formula; space group; functional; calculated E_gap [eV]
Sc2Ru3Sn; Cmmm, No. 65; DFT (r2SCAN); 0.00
YAg(SO4)2; P2_1/m, No. 11; hybrid DFT (HSE06); 5.05
Sc4MgAg5; P4/mmm, No. 123; DFT (r2SCAN); 0.00
Tl2ScPaSe4; P2/m; hybrid DFT (HSE06); 0.00
Ni2GeSe4; Pnma, No. 62; hybrid DFT (HSE06); 1.77
Li4BiRhO6; C2, No. 5; hybrid DFT (HSE06); 2.23
Ni8Si2P; C2/m, No. 12; DFT (r2SCAN); 0.00
TlBi3O4I2; Amm2, No. 38; DFT (r2SCAN); 1.95